## delta-yttrium(II) hydride (space group Fm-3m, no. 225)
DFT-HSE06 results
DOS within ~0.4 eV of EF: 0.172 states/eV per atom

## In4HgSe3 (space group Pmn21)
DFT-r2SCAN results
DOS within ~0.4 eV of EF: 0.070 states/eV per atom